* Zr2HfN in Cmc2_1: DFT (r2SCAN) elongation of the equilibrium shape 1.03, flatness of the equilibrium shape 1.111, share of the equilibrium shape on its main form of face 35 %, mean surface energy of the equilibrium shape 2.04 J/m², formation energy of a 5 nm particle -0.741 eV per atom, sphericity of the equilibrium shape 0.95
* Chevrel-phase Mo3Te4: r2SCAN+rVV10 elongation of the equilibrium shape 1, flatness of the equilibrium shape 1.045, mean surface energy of the equilibrium shape 0.47 J/m², formation energy of a 5 nm particle -0.188 eV per atom
* tetragonal VLaO4: DFT (r2SCAN) elongation of the equilibrium shape 1.88, flatness of the equilibrium shape 1, share of the equilibrium shape on its main form of face 69 %, mean surface energy of the equilibrium shape 0.644 J/m², formation energy of a 5 nm particle -3.212 eV per atom, sphericity of the equilibrium shape 0.82
* Y5NiS4 in C2/m: r2SCAN+rVV10 elongation of the equilibrium shape 1.02, flatness of the equilibrium shape 1.03, mean surface energy of the equilibrium shape 1.023 J/m², formation energy of a 5 nm particle -1.726 eV per atom, sphericity of the equilibrium shape 0.85
* ordered In0.75Al0.25P in P-43m: r2SCAN+rVV10 elongation of the equilibrium shape 1, flatness of the equilibrium shape 1, share of the equilibrium shape on its main form of face 97 %, mean surface energy of the equilibrium shape 0.92 J/m², formation energy of a 5 nm particle -0.254 eV per atom, sphericity of the equilibrium shape 0.914
* SnLa3Te2 in C2/c: r2SCAN+rVV10 elongation of the equilibrium shape 1, flatness of the equilibrium shape 1.002, mean surface energy of the equilibrium shape 0.66 J/m², formation energy of a 5 nm particle -1.395 eV per atom
* MnMo2B2 in P4/mbm: DFT (r2SCAN) elongation of the equilibrium shape 1.03, flatness of the equilibrium shape 1, mean surface energy of the equilibrium shape 3.14 J/m², formation energy of a 5 nm particle -0.235 eV per atom
* Ti5SiSb2 in I4/mcm: DFT (r2SCAN) elongation of the equilibrium shape 1.07, flatness of the equilibrium shape 1, share of the equilibrium shape on its main form of face 29 %, mean surface energy of the equilibrium shape 1.62 J/m², formation energy of a 5 nm particle -0.481 eV per atom, sphericity of the equilibrium shape 0.96
* Sc3OsO in Cmcm: DFT (r2SCAN) elongation of the equilibrium shape 1.15, flatness of the equilibrium shape 1.02, share of the equilibrium shape on its main form of face 22 %, mean surface energy of the equilibrium shape 1.485 J/m², formation energy of a 5 nm particle -1.338 eV per atom, sphericity of the equilibrium shape 0.95
* SrLiP in P6_3/mmc: r2SCAN+rVV10 elongation of the equilibrium shape 1.24, flatness of the equilibrium shape 1, share of the equilibrium shape on its main form of face 40 %, mean surface energy of the equilibrium shape 0.87 J/m², formation energy of a 5 nm particle -1.012 eV per atom, sphericity of the equilibrium shape 0.947
* GaCo4Ge3 in R3: DFT (r2SCAN) elongation of the equilibrium shape 1, flatness of the equilibrium shape 1, mean surface energy of the equilibrium shape 1.415 J/m², formation energy of a 5 nm particle 0.051 eV per atom, sphericity of the equilibrium shape 0.94
* Sr2TcO4 in I4/mmm: DFT (r2SCAN) elongation of the equilibrium shape 1, flatness of the equilibrium shape 1.34, share of the equilibrium shape on its main form of face 43 %, mean surface energy of the equilibrium shape 1.05 J/m², formation energy of a 5 nm particle -2.491 eV per atom
* WScSi in Pnma: r2SCAN+rVV10 elongation of the equilibrium shape 1.03, flatness of the equilibrium shape 1.12, share of the equilibrium shape on its main form of face 30 %, mean surface energy of the equilibrium shape 2.465 J/m², formation energy of a 5 nm particle -0.252 eV per atom, sphericity of the equilibrium shape 0.95
* Ni2Ir in Cmcm: DFT (r2SCAN) elongation of the equilibrium shape 1.01, flatness of the equilibrium shape 1.02, mean surface energy of the equilibrium shape 2.294 J/m², formation energy of a 5 nm particle 0.253 eV per atom, sphericity of the equilibrium shape 0.93
* wolframite-type ScTaO4 in P2/c: DFT (r2SCAN) elongation of the equilibrium shape 1.28, flatness of the equilibrium shape 1.151, share of the equilibrium shape on its main form of face 30 %, mean surface energy of the equilibrium shape 1.27 J/m², formation energy of a 5 nm particle -3.362 eV per atom, sphericity of the equilibrium shape 0.93
* Rb3CO3F in R-3c: DFT (r2SCAN) elongation of the equilibrium shape 1, flatness of the equilibrium shape 1.11, share of the equilibrium shape on its main form of face 51 %, mean surface energy of the equilibrium shape 0.25 J/m², formation energy of a 5 nm particle -2.085 eV per atom, sphericity of the equilibrium shape 0.90